Simulation summary

| Compound | Symmetry | Case | Method | Remark | Result |
|---|---|---|---|---|---|
| rhombohedral TaS2 | R-3m | Ga substituting for Ta, site fraction 1/8 | r2SCAN | - | average DOS within approximately ±0.4 eV of the Fermi level 0.395 states/eV per atom |
| monoclinic Pd2As | Cc | neutral Pd-on-As antisite defect (8-fold site), 36 atoms per supercell | SOGGA | - | average DOS within approximately ±0.4 eV of the Fermi level 0.481 states/eV per atom |
| cubic Ba2CaRuO6 | Fm-3m | Cd substituting for Ca, site fraction 1/4 | r2SCAN | not the ground state | average DOS within approximately ±0.4 eV of the Fermi level 0.340 states/eV per atom; spin polarisation in the vicinity of the Fermi level 97.45 %; cell spin magnetic moment 8 Bohr magnetons; largest on-site spin moment 1.220 Bohr magnetons |
| orthorhombic TiSnS3Se | Imm2 | Te substituting for Se, site fraction 1/6 | AM05 | - | average DOS within approximately ±0.4 eV of the Fermi level 0.252 states/eV per atom |
| monoclinic Nb4CoRu3Al2 | C2 | - | optB88-vdW | - | average DOS within approximately ±0.4 eV of the Fermi level 0.903 states/eV per atom |
| HfCrAs | P-62m | - | WC | - | average DOS within approximately ±0.4 eV of the Fermi level 0.769 states/eV per atom |
| monoclinic Mo3Al8 | C2/m | Au substituting for Mo (11-fold site), site fraction 1/9 | PBEsol | - | average DOS within approximately ±0.4 eV of the Fermi level 0.299 states/eV per atom |
| orthorhombic ZrNiSi | Pnma | neutral interstitial Ni, 24 atoms per supercell | HISS | doubtful: the average over energy may be far from the value at the Fermi level itself, and can even change the other way | average DOS within approximately ±0.4 eV of the Fermi level 0.270 states/eV per atom |
| hexagonal Nb4AlGeC2 | P-6m2 | neutral Nb vacancy (site 2 of 2), 32 atoms per supercell | HSEsol | - | average DOS within approximately ±0.4 eV of the Fermi level 0.369 states/eV per atom |
| tetragonal Ti3Ir2Pd | P4/mmm | - | LDA | - | average DOS within approximately ±0.4 eV of the Fermi level 1.093 states/eV per atom |
| monoclinic Co5NiAgCu | P2 | - | r2SCAN+rVV10 | - | average DOS within approximately ±0.4 eV of the Fermi level 0.834 states/eV per atom; spin polarisation in the vicinity of the Fermi level -68.19 %; largest on-site spin moment 2.073 Bohr magnetons |
| monoclinic Pd3Ni7 | C2/m | neutral Ni vacancy (site 4 of 4), 30 atoms per supercell | r2SCAN | - | average DOS within approximately ±0.4 eV of the Fermi level 1.117 states/eV per atom; spin polarisation in the vicinity of the Fermi level -74.43 %; largest on-site spin moment 0.875 Bohr magnetons |
| tetragonal HfPd14Ag | P4/mmm | - | HSE06 | - | average DOS within approximately ±0.4 eV of the Fermi level 0.727 states/eV per atom |
| Fe8Zn | I4/mmm | - | PBEsol | - | average DOS within approximately ±0.4 eV of the Fermi level 1.014 states/eV per atom; spin polarisation in the vicinity of the Fermi level 5.78 %; largest on-site spin moment 2.206 Bohr magnetons |
| NiPo | P63/mmc | neutral Po vacancy, 32-atom cell | AM05 | - | average DOS within approximately ±0.4 eV of the Fermi level 0.691 states/eV per atom |
| orthorhombic Y5Rh2Au | Fmmm | In substituting for Au, site fraction 1/4 | PBEsol | - | average DOS within approximately ±0.4 eV of the Fermi level 0.896 states/eV per atom |